Computed values

r2SCAN+rVV10 run on Ga7P7H3Cl3 (space group Cm) finished: shear modulus = 24 GPa, Young's modulus = 61 GPa
r2SCAN run on ScZr3O3 (space group Pm-3m) finished: density = 6.54 g/cm³, energy above competing phases = 194 meV/atom, cohesive energy = 6.68 eV/atom, states at Fermi level = 0.36 per eV per atom
r2SCAN0 run on CsBa₂Sr₄Ca₂H₅S₆ (space group I4/mmm, tetragonal) finished: calculated band gap = 4.2 eV
r2SCAN run on orthorhombic Cu₂GeSe₃ (010) finished: work function = 4.8 eV
r2SCAN+rVV10 run on MgHgTe₂ (space group P4̄m2, tetragonal) finished: net magnetic moment = 0.0 μB per atom
r2SCAN run on BaLaW₂ON₅ (space group Cm, monoclinic) finished: shear modulus = 58.3 GPa, Young's modulus = 151 GPa
HSE06 run on (NH4)6Rb3TlMg9RuF30 (space group P1) finished: net magnetic moment = 0.0 μB per atom
r2SCAN run on MgGa₂N₂ (space group P6₃/mmc, hexagonal) finished: shear modulus = 112 GPa, Young's modulus = 269 GPa
r2SCAN+rVV10 run on BaNd₂PdO₅ (111) (space group P4/mbm, tetragonal) (remark: may be polar) finished: surface energy = 1.7 J/m²
r2SCAN run on BaIr₂P₂ (110) (space group C2/c, monoclinic) finished: surface energy = 0.8 J/m²
r2SCAN run on Sm6Os5Be7 (space group P63/mcm) (remark: 4f moments left out) finished: net magnetic moment = 0.0 μB per atom
HSE06 run on Sr₂LaH₅O (space group Imm2, orthorhombic) finished: formation energy = -1.1 eV per atom